DFT results

r²SCAN predicts that an O atom (bonded to 1 In, 1 Ga and 2 Zn; 3.60 Å from the defect) at an O vacancy (charge +2; the missing O was bonded to 1 Ga and 3 Zn; nearest metals Zn at 2.1 Å, Zn at 2.1 Å, Ga at 2.1 Å, Zn at 2.3 Å and Ga at 3.1 Å) in a-InGaZnO4 (remark: such values missed their lab check; a learned potential made the glass) has an electric quadrupole coupling constant C_Q of the O-17 nucleus of 2.99 MHz and an electric-field-gradient (EFG) asymmetry η of 0.40.
RPBE-D3//r2SCAN+rVV10 gives atomic H adsorbed on α-quartz SiO2(10-10) with 7.6 vicinal silanols per nm² (surface concentration 0.76E14 cm-2) (remark: the same calculation in r2SCAN+rVV10 missed its lab check) an E_ads (negative for stable adsorption) of -0.04 eV and an adsorption energy relative to ½ H2 of 2.24 eV.